Simulation summary

[PW91] α′-Ag3In (remark: doubtful): density of states within about 0.2 eV of the Fermi level = 0.316 states/eV per atom
[DFT-PBE] vanadium dioxide(R), (1 0 0) surface, film thickness 11.3 Å: density of states within about 0.2 eV of the Fermi level = 0.423 states/eV per atom, spin polarisation near the Fermi level = 97.02 %, largest spin moment on one atom = 1.258 μB
[DFT (LDA)] Hf3CN2 (No. 164), (10-10) surface, film thickness 8.3 Å: density of states within about 0.2 eV of the Fermi level = 0.341 states/eV per atom
[DFT-PBEsol] Cu2HfP2 (P-3m1), (0001) surface, 18.2 Å film: density of states within about 0.2 eV of the Fermi level = 0.150 states/eV per atom